1. InGaZnO4 quenched into the amorphous state at 270 K ps⁻¹, Ga atom (with a share of the trapped electrons; neighbours O at 1.86, 1.86 and 1.88 Å; nearest metal Zn at 2.45 Å; 1.96 Å from the defect) at an O vacancy (charge 0; the missing O was bonded to 1 In, 1 Ga and 1 Zn; nearest metals Zn at 1.3 Å, Ga at 2.0 Å, In at 2.4 Å, Ga at 3.2 Å and Ga at 3.5 Å): HSE06 on r2SCAN geometries (remark: such values missed their lab check; a learned potential made the glass; the sign means little, as η is near 1) ⁷¹Ga quadrupole coupling constant (C_Q) -8.1 MHz, η (EFG) 0.94